Calculated properties

crystal; system; functional; remark; ²H C_Q [MHz]; ηQ
amorphous Ga2O3; "H atom (of a hydroxyl; nearest O at 0.986 and 1.86 Å; its O has Ga at 1.87 Å (which has 4 O), Ga at 1.96 Å (5 O)) at interstitial H (charge -1; as a hydroxyl; nearest metals Ga at 2.5 Å, Ga at 2.5 Å, Ga at 2.7 Å, Ga at 2.9 Å and Ga at 3.1 Å)"; HSE06 on r2SCAN geometries; "such values missed their lab check, which had only other elements; a learned potential made the glass; metals trap two of the electrons"; 0.227; 0.11